First-principles data

TaZrCu (I4mm, no. 107) by DFT-PBE -> theoretical E_gap 0.00 eV